First-principles data

Q: What does HSE12s give for a (001) film of Ti5Ru6As (about 13 Å thick (on the ordered crystal's own axes), with Mn for the outermost Ti)?
A: The work function is 4.27 eV.

Task: estimate the HSEsol result for a (100) film of Ni4Co4Mn (thickness: approx. 11 Å, indexing: ordered cell, substitution: Pd for outermost Ni).
Answer: work function 4.23 eV

Q: What does PBEsol+D3(BJ) give for the As_Se defect in a sheet of Bi2S2Se (sublattice concentration 1/7)?
A: The work function is 6.21 eV.

Task: estimate the HSEsol result for ZrHf4C5(110) surface in I4/m (thickness t = 15.5 Å).
Answer: work function 3.99 eV

Q: What does HSE06 give for the (100) surface of InAlAsSb in Pmmn (12.5 Å film) (remark: doubtful)?
A: The work function is 4.15 eV.

Q: What does HSE06 give for Al4NiCoRu2(100) surface in I4/mmm (thickness t = 10.4 Å)?
A: The work function is 4.80 eV.

Q: What does r2SCAN give for the (100) surface of RbCuCl3 in I4/mcm (3.5 Å film)?
A: The work function is 6.11 eV.

Q: What does r2SCAN+rVV10 give for Co2RhFe(100) surface in I-4m2 (thickness t = 3.6 Å)?
A: The work function is 4.51 eV.

Q: What does v2-sregTM give for the (110) surface of HfCu2 in I4/mmm (4.6 Å film) (remark: doubtful)?
A: The work function is 4.39 eV.

Task: estimate the vdW-DF-C09 result for a (001) film of Fe2Ir5Ni2 (about 11 Å thick (on the ordered crystal's own axes), with Mn for the outermost Fe).
Answer: work function 4.84 eV

Q: What does PBEsol give for VNbSb4(010) surface in Cm (thickness t = 3.6 Å)?
A: The work function is 4.62 eV.

Task: estimate the r2SCAN result for the (001) surface of Ag2ZnF5 in Cmcm (10.6 Å film).
Answer: work function 7.14 eV

Q: What does optB88-vdW give for Ni4Cr(101) surface in I4/m (thickness t = 8.7 Å)?
A: The work function is 4.37 eV.

Q: What does HSE12s give for the (010) surface of Sr3InAlSi2 in Imm2 (4.8 Å film)?
A: The work function is 2.45 eV.

Task: estimate the r2SCAN result for GaRu4Ti5(110) surface in P4/mmm (thickness t = 4.3 Å).
Answer: work function 4.36 eV

Task: estimate the r2SCAN result for Ba3O2(110) surface in I41md (thickness t = 5.5 Å).
Answer: work function 2.31 eV